DFT results

r²SCAN gives RhSr2Zn5 in I4mm, no. 107 an absorptive part of the interband relative permittivity at 0.5 eV of 71, an absorptive part of the interband relative permittivity at 0.75 eV of 43, an absorptive part of the interband relative permittivity at 1 eV of 32, an absorptive part of the interband relative permittivity at 1.25 eV of 22, an absorptive part of the interband relative permittivity at 1.5 eV of 23 and an absorptive part of the interband relative permittivity at 2 eV of 12. r²SCAN predicts that AuCs3Ge4 in Pmmn, no. 59 has a shortest Ge–Ge bond length of 2.54 Å, a closest Au–Ge contact distance of 2.62 Å and a closest Cs–Au contact distance of 3.61 Å.